Simulation summary

At the hybrid DFT (HSE06) level, a (11-20)-oriented surface of rhombohedral CoNiCu2 (space group R3m) (5.0 Å film) shows a magnetic moment of 0.78 μB/atom.